HSE06 run on Al2SnTe (I-42d) finished: formation energy = -0.2 eV/atom